Task: estimate the LAK + Landauer transport result for the bcc W(110) / CsCl-type RhAl(110) junction (listed from the bottom up, matched at 11:6 surface cells, strained by up to 0.9%, each crystal's close-packed rows turned from the last one's by 9°) (remark: the same calculation in r2SCAN missed its lab check on sharp joins of pure metals; an idealized interface).
Answer: specific resistance 4.31 fΩ m², mean electron reflection probability (incident from the lower W) 77.8 %, mean electron reflection probability (incident from the upper RhAl) 59.2 % and Landauer conductance per area 0.1591 ×10¹⁵ S/m²

Task: estimate the r2SCAN + Landauer transport result for the fcc Rh(111) / 7 atomic planes of bcc W(110) / fcc Rh(111) junction (listed from the bottom up, matched at 6:5:6 surface cells, strained by up to 2.6%, each crystal's close-packed rows turned from the last one's by 19° then 19°, the two leads twinned) (remark: this method missed its lab check on sharp joins of pure metals; an idealized interface; it has moments that may be an artifact).
Answer: specific resistance 2.38 fΩ m², mean electron reflection probability 84.1 % and Landauer conductance per area 0.3542 ×10¹⁵ S/m²

Task: estimate the LAK + Landauer transport result for a junction of two fcc Rh(111) electrodes with 7.1 Si atoms per nm² between them (stack given from the bottom upwards, close-packed rows parallel, two leads in alignment) (remark: the same calculation in r2SCAN missed its lab check on sharp joins of pure metals; an idealized interface).
Answer: specific resistance 0.496 fΩ m², mean electron reflection probability 52.4 % and Landauer conductance per area 1.056 ×10¹⁵ S/m²

Q: What does PBEsol + SOC + Landauer transport give for the Σ19 (116)[1-10] symmetric tilt grain boundary in CsCl-type IrAl (remark: the same calculation in r2SCAN missed its lab check on pure metals' clean boundaries)?
A: The specific resistance is 5.23 fΩ m², the mean electron reflection probability is 62.4 % and the Landauer conductance per area is 0.1193 ×10¹⁵ S/m².